When H diffusion along the Σ9 (114)[1-10] symmetric tilt grain boundary in bcc W is calculated with RPBE (remark: the same calculation in r2SCAN missed its lab check), the ΔE for moving the solute from its most stable bulk W site to the segregation site (negative = downhill) is -1.02 eV.

We ran GGA-PBEsol on O diffusion along the coherent interface of W(001) with TiN(001) (matched at 1:1 surface cells, rotated by 0°, TiN strained by 5.9% and 5.9%) (remark: the same calculation in r2SCAN missed its lab check; an idealized interface) and found that its ΔE for moving the solute from its most stable bulk W site to the segregation site (negative = downhill) is -1.54 eV.